Computed values

Within r2SCAN meta-GGA, MgCrGaS<sub>4</sub> (space group Imma) is found to have a lattice constant a of 7.220 Å, a lattice constant b of 7.229 Å and a lattice constant c of 10.28 Å.
Within PET-OMat-S (machine-learned potential), Ti12Al6CN5 (space group P-31m) is found to have a shear modulus (Hill average) of 106.9 GPa, a Young's modulus (Hill average) of 256.0 GPa, a highest zone-centre vibration of the computed cell of 669.8 cm⁻¹, an energy of mixing from Ti2AlN and Ti2AlC in the P63/mmc structure of -4.126 meV/atom, a Poisson's ratio (Hill average) of 0.197 and a longitudinal speed of sound in a polycrystal of 8.188 km/s.
Al<sub>4</sub>Ga<sub>2</sub>PN<sub>5</sub> (space group C2) was studied in rMS-RPBEl, where its hole mass (harmonic mean over directions) equals 0.449 m_e.
Within r²SCAN+D4+SOC, a neutral In vacancy (site 4 of 4) in In4GaAs3Sb2 (space group Cm) (30-atom cell, from the pure elements) (remark: doubtful: it includes the strain energy of another functional's geometry) is found to have a formation energy of 3.33 eV.
Within DFT (PBEsol), substitutional gallium on the indium site (Ga<sub>In</sub>) (12-fold site) in BaPt<sub>4</sub>In<sub>6</sub> (space group P-6m2) (substitution level 1/18) is found to have a substitution energy of -0.01 eV.
The (010) facet of Sc<sub>2</sub>Se<sub>3</sub> (space group P2<sub>1</sub>/m) (13.3 Å thick film) was studied in HISS (remark: doubtful: it includes the strain energy of another functional's geometry), where its surface energy equals 0.74 J/m².
Within r²SCAN+SOC, Y<sub>2</sub>Pd<sub>5</sub>Ag (space group I4/mmm) is found to have a density of states within about 0.4 eV of the Fermi level of 0.169 states/eV per atom.
CoIr<sub>3</sub>In<sub>8</sub> (space group P422) was studied in DFT (PBEsol), where its density equals 11.14 g/cm³, its mean distance to the nearest neighbour equals 2.726 Å, its lattice constant a equals 6.388 Å, its lattice constant c equals 5.674 Å, its mean distance from Ir to its 10 nearest neighbours equals 2.776 Å and its mean distance from Co to its 10 nearest neighbours equals 2.739 Å.
Within HSE06 hybrid DFT, a neutral phosphorus antisite on the antimony site (P<sub>Sb</sub>) in Ga<sub>3</sub>AlP<sub>3</sub>Sb (space group Pmm2) (32-atom supercell) is found to have a computed widest gap near the Fermi level of 1.456 eV and a computed gap between filled and empty levels of 1.456 eV.
Within DFT (PBEsol), Cu4Cd3SnBi4 (space group P-43m) is found to have a volume of 22.5 Å³ per atom.
Substitutional cadmium on the bismuth site (Cd<sub>Bi</sub>) in a sheet of Bi<sub>2</sub>Sb<sub>2</sub>S<sub>3</sub>Te<sub>3</sub> (substitution level 1/4) was studied in r²SCAN+rVV10, where its largest spin moment on one atom equals 0.162 μB.
Within WC, the (11-20) facet of NiAg<sub>2</sub>Cu<sub>4</sub> (space group R3m) (5.3 Å thick film) is found to have a work function of 4.25 eV.
Within DSH, Zn<sub>4</sub>HfSn<sub>3</sub>O<sub>12</sub> (space group P-1) is found to have a computed band gap of 4.38 eV.
Within DFT-LDA, the (010) surface of Tl5Cl3Br2 (space group C2/m) (6.6 Å film) is found to have an electron affinity of 2.98 eV.
Nb<sub>3</sub>Ga<sub>2</sub>C (space group P4<sub>1</sub>32) was studied in DFT (PBEsol), where its lowest optical phonon at the zone centre (negative if imaginary) equals 104.7 cm⁻¹.
A neutral Ni vacancy (12-fold site) in TiNi3Si4 (space group Pmc21) (32-atom cell) was studied in HSE06 hybrid DFT, where its density of states within about 0.4 eV of the Fermi level equals 0.305 states/eV per atom.